At the PBE0-D3(BJ)//ωB97X-D3(BJ) level, the gas-phase dissociative electron attachment e⁻ + GeH2(iPr) → GeH(iPr) + H⁻ (remark: not checked against measurements) shows a 0 K thermochemical threshold energy of 1.83 eV.
According to B2GP-PLYP-D3(BJ)//ωB97X-D3(BJ), the gas-phase dissociative electron attachment e⁻ + Se(iPr) → Se⁻ + iPr (remark: not checked against measurements) has a 0 K thermochemical threshold energy of 0.57 eV.
At the B2GP-PLYP-D3(BJ)//ωB97X-D3(BJ) level, the gas-phase dissociative electron attachment e⁻ + Si(iPr)F3 → Si(iPr)F2⁻ + F (remark: not checked against measurements) shows a 0 K thermochemical threshold energy of 5.37 eV.
At the CCSD(T)//ωB97X-D3(BJ) level, the gas-phase dissociative ionization e⁻ + InClI → InI + Cl⁺ + 2 e⁻ (remark: not checked against measurements) shows a 0 K thermochemical threshold energy of 14.85 eV.
According to B2GP-PLYP-D3(BJ)//ωB97X-D3(BJ), the gas-phase dissociative electron attachment e⁻ + B(allyl)Me2 → B(allyl)Me + CH3⁻ (remark: not checked against measurements) has a 0 K thermochemical threshold energy of 3.71 eV.
According to r2SCAN-D4//ωB97X-D3(BJ), dissociative electron capture by gaseous H$_2$NO to give NH$_2$ + O⁻ (remark: not checked against measurements) has a 0 K thermochemical threshold energy of 2.43 eV.
At the B2GP-PLYP-D3(BJ)//ωB97X-D3(BJ) level, the gas-phase dissociative ionization e⁻ + Ru(C6H6) → Ru + C6H6⁺ + 2 e⁻ (remark: not checked against measurements; an atom's spin-orbit lowering may be too small) shows a 0 K thermochemical threshold energy of 11.23 eV.
At the B2GP-PLYP-D3(BJ)//ωB97X-D3(BJ) level, dissociative electron capture by gaseous IrO$_3$ to give IrO$_2$ + O⁻ (remark: not checked against measurements; spin-contaminated) shows a 0 K thermochemical threshold energy of 2.24 eV.
According to CCSD(T)//ωB97X-D3(BJ), the gas-phase dissociative electron attachment e⁻ + tBuCHO → (CH3)3CCO + H⁻ (parent molecule: 2,2-dimethylpropanal) (remark: not checked against measurements) has a 0 K thermochemical threshold energy of 3.05 eV.
At the r2SCAN-D4//ωB97X-D3(BJ) level, Cr(OH)(g) + e⁻ → Cr(g) + OH⁻(g) (remark: not checked against measurements) shows a 0 K thermochemical threshold energy of 2.00 eV.
According to B2GP-PLYP-D3(BJ)//ωB97X-D3(BJ), the gas-phase dissociative ionization e⁻ + Al(NMe2) → Al + NMe2⁺ + 2 e⁻ (remark: not checked against measurements; a ground state's spin is unsure; the ion is taken intact, though it has a lower isomer) has a 0 K thermochemical threshold energy of 12.59 eV.
According to r2SCAN-D4//ωB97X-D3(BJ), the gas-phase ion-pair formation e⁻ + SnF4(AsH3) → SnF3(AsH3)⁺ + F⁻ + e⁻ (remark: not checked against measurements) has a 0 K thermochemical threshold energy of 9.13 eV.
At the r2SCAN-D4//ωB97X-D3(BJ) level, the gas-phase dissociative ionization e⁻ + GaMe(Me-amd) → GaMe + Me-amd⁺ (rearranged) + 2 e⁻ (Me-amd: N,N'-dimethylacetamidinato) (remark: not checked against measurements) shows a 0 K thermochemical threshold energy of 10.60 eV.
At the r2SCAN-D4//ωB97X-D3(BJ) level, the gas-phase dissociative ionization e⁻ + 1,3-C4H6 → CH2CHCCH2⁺ + H + 2 e⁻ (parent molecule: 1,3-butadiene) shows a 0 K thermochemical threshold energy of 11.60 eV.
According to ωB97M-V//ωB97X-D3(BJ), the gas-phase dissociative ionization e⁻ + AlMe(OiPr) → Al(OiPr)⁺ + CH3 + 2 e⁻ (remark: not checked against measurements) has a 0 K thermochemical threshold energy of 9.91 eV.
According to PBE0-D3(BJ)//ωB97X-D3(BJ), the WO$_2$⁻ + H dissociation channel of electron attachment to an isolated WO$_2$H molecule (remark: not checked against measurements) has a 0 K thermochemical threshold energy of 1.18 eV.